First-principles data

formula	space group	case	method	remark	result
Ti2TaSb	P4_2/mmc	point defect Ta_{Sb} (q = 0), periodic cell with 32 atoms	rev-vdW-DF2	-	N(E) within ~0.4 eV of EF 1.221 states/eV per atom
InGaAlSb3	Pm	point defect Cd_{Al} (site 2 of 2), substitution level 1/4	HSE06 hybrid DFT	doubtful: it includes the strain energy of another functional's geometry	substitutional energy 0.9 eV
TiAlN2	I-42d	point defect Ti_{Al} (q = 0), 32-atom cell, chemical potentials of the pure elements	DFT-LDA	-	E_form -0.9 eV
ScBiO3	Pnma	(100) facet, film thickness 8.8 Å	r2SCAN meta-GGA	-	ionization potential (IP) 5.7 eV
RbKCl4	P-1	-	r2SCAN meta-GGA	-	computed band gap 3.0 eV
Pb4S3	C2/m	-	DFT-LDA	-	N(E) within ~0.4 eV of EF 0.333 states/eV per atom
α-Ge3N4	-	point defect Zn_{Ge} (site 1 of 2), substitution level 1/12	HSE06 hybrid DFT	-	computed largest eigenvalue gap in the neighborhood of the Fermi level 1.930 eV; computed energy gap between occupied and unoccupied states 1.176 eV; net spin magnetisation per cell 2 μB; largest atomic spin magnetic moment 0.671 μB
V12AlSn3	Fm-3	-	optB88-vdW	doubtful: it includes the strain energy of another functional's geometry	formation enthalpy -0.1 eV/atom
Sc2Cu2Hf2AsS7	P2_1/m	mid pair	r2SCAN meta-GGA	-	minimum As–As separation 5.089 Å
CoNiCu4	Cm	(010) facet, film thickness 3.7 Å	DFT (PBEsol)	doubtful	spin polarisation near the Fermi level -55.21 %
MgLa6Sn	P4/mmm	-	PET-OMat-S (machine-learned potential)	-	second-order elastic constant C44 21.23 GPa; Voigt-Reuss-Hill Poisson ratio ν_VRH 0.295; longitudinal wave velocity of the polycrystalline aggregate 2.926 km/s; polycrystalline shear wave velocity 1.576 km/s; Debye temperature from elastic wave velocities 163.4 K
clinopyroxene CaZnGe2O6	C2/c	(001) surface, 5.2 Å film	DFT (PBEsol)	doubtful: this method may have relaxed the cell to another structure than the given one	ionization potential (IP) 6.6 eV